DFT results

Formula; Space group; System; Method; Remark; Result; measured
InGaAlSb3 (11-20) surface; P3m1, No. 156; 4.4 Å thick film; HSE06 hybrid DFT; -; CBM depth below vacuum 3.55 eV; -
2H-niobium diselenide; -; isolated sheet, 3-layer slab; r2SCAN+D3(BJ); -; energy of cleavage 0.48 J m⁻²; -
tetragonal zirconium dioxide (100) surface; -; 9.1 Å thick film; MACE-MPA-0+D3(BJ) (machine-learned potential); -; E_surf 1.64 J m⁻²; ZrO2 (tetragonal, P42/nmc): mean surface energy 0.9 J/m² (nanostructure, surface enthalpy, nanocrystalline samples, area from XRD crystallite size, oxide melt solution calorimetry)
AuTl2 (101) surface; I4/mcm, No. 140; 6.8 Å thick film; optB88-vdW; -; work function 3.65 eV; -
epsilon-Au3In (100) surface; -; 9.4 Å thick film; vdW-DF-cx; -; work function 4.98 eV; -
Ga3P2Sb (11-20) surface; P3m1, No. 156; 8.0 Å thick film; DFT (PBEsol); -; CBM depth below vacuum 4.12 eV; -
hexagonal diamond Sn; P63/mmc; (0001) surface, 7.7 Å film, hydrogen-capped; RPBE; -; CBM depth below vacuum 4.32 eV; -
rutile hafnia (001) surface; P4_2/mnm, No. 136; 14.6 Å thick film; vdW-DF-C09; -; ionization potential (IP) 5.44 eV; -
YScAlN3; C2/c, No. 15; -; DFT (PBEsol); -; electron effective mass 0.30 m₀; -
Al4AsP3; P-43m, No. 215; -; DFT-LDA; doubtful; "ε∞ (isotropic average) 8.643; orientationally averaged refractive index in the long-wavelength limit 2.940"; -
Ge2STe; Cm; neutral S-on-Ge antisite (next to 2 S and 1 Te), 36-atom cell; DFT (PBE); -; "average outward displacement of the defect's nearest neighbors 0.333 Å; largest displacement magnitude among host-lattice atoms 0.569 Å"; -
L10 MnGa (110) surface; -; 9.6 Å thick film; r2SCAN meta-GGA; doubtful: it includes the strain energy of another functional's geometry; E_surf 1.23 J m⁻²; -
Sr3ZrTi2O9; P-3m1, No. 164; neutral Ti vacancy (VTi), 30-site supercell; DFT-LDA; -; "total spin magnetic moment of the cell 3.995 μB; maximum local spin moment 0.472 μB"; -
WN; P63mc; (10-10) surface, 10.0 Å film; DFT (PBEsol); -; E_surf 1.37 J m⁻²; -
TaNbC2 (110) surface; P4/mmm, No. 123; 11.1 Å thick film; DFT (PBEsol); -; E_surf 1.79 J m⁻²; -
MgBe2B2O6; Pnnm, No. 58; -; DFT (PBEsol); -; "D_calc 3.181 g cm⁻³; mean nearest-neighbor separation 1.513 Å; lattice constant a 4.348 Å; cell parameter along the b axis 5.111 Å; unit-cell parameter c 7.513 Å; average distance between Mg and its 6 nearest neighbours 2.064 Å"; -